Crystal; Symmetry; Case; Theory; Result
monoclinic CdN6; C2, no. 5; -2.4% uniaxial strain along [100]; LDA; atomic volume 12.4 Å³/atom
trigonal Sr3N2; P-3m1, no. 164; -; PBEsol; atomic volume 24.3 Å³/atom
orthorhombic K2PdO2; Immm, no. 71; -; r²SCAN; "mean electronic dielectric constant ε∞ 4.029; directionally averaged long-wavelength refractive index 2.007"
SnGe6Si; P3m1; at 0.5 GPa; PBEsol; atomic volume 23.7 Å³/atom